Calculated properties

Pt<sub>4</sub>ZnO<sub>8</sub> (R-3m) was studied in WC, where its calculated energy band gap equals 0.00 eV.
Within DFT-HSE06, Eu<sub>2</sub>H<sub>3</sub>F (P-3m1) (remark: without LO-TO splitting) is found to have an ω<sub>max</sub>(Γ) of 1144 1/cm.
TiWNiAl<sub>5</sub> (P2) was studied in DFT-PBEsol, where its volume equals 14.5 Å^3/atom.
Within DFT-PBEsol, Cu<sub>2</sub>GeSe<sub>2</sub>Te (Imm2) is found to have a volume of 22.7 Å^3/atom.
PbSnCdSe<sub>3</sub> (P2<sub>1</sub>/m) was studied in DFT-r2SCAN, where its E<sub>form</sub> equals -0.53 eV atom⁻¹.
Within MACE-MPA-0 (machine-learned potential), CuInSn<sub>2</sub>O<sub>6</sub> (R3) is found to have a volume of 12.8 Å^3/atom.
Zr2MnIr2CuAl2 (P-4m2) was studied in MACE-MPA-0 (machine-learned potential), where its Voigt–Reuss–Hill shear modulus equals 48.04 GPa, its Young's modulus E in the Hill approximation equals 130.4 GPa, its elastic stiffness coefficient c<sub>11</sub> equals 241.8 GPa, its elastic stiffness coefficient c<sub>12</sub> equals 79.66 GPa, its elastic stiffness coefficient c<sub>13</sub> equals 134.7 GPa and its elastic stiffness coefficient c<sub>33</sub> equals 189.7 GPa.
Within DFT (LDA), ZrW<sub>2</sub>Se<sub>8</sub> (P-3m1) is found to have an E<sub>form</sub> of -0.16 eV atom⁻¹.